Within r2SCAN+rVV10, a free-standing (110) slab of tetragonal (P42/nmc) Hf₀.₅Zr₀.₅O₂ with 6 cation layers (indexed on a 3.6 × 3.6 × 5.2 Å cell, Hf and Zr in alternate planes, with 2 × (O added as a peroxide) on each face per 26 Å² cell) (remark: not checked against measurements; it may have no barrier to the lower form; only metastable; the k-mesh can miss a band edge) is found to have an ionisation energy (mean of both faces) of 7.12 eV and an electron affinity (mean of both faces) of 3.83 eV.